| Compound | Space group | Case | Functional | Remark | E_ads(H) − E_ads(S) (r2SCAN) [eV] |
|---|---|---|---|---|---|
| RhIrP | F-43m, cubic | slab: large | r²SCAN | +0.71 eV and +0.90 eV on other faces | 1.72 |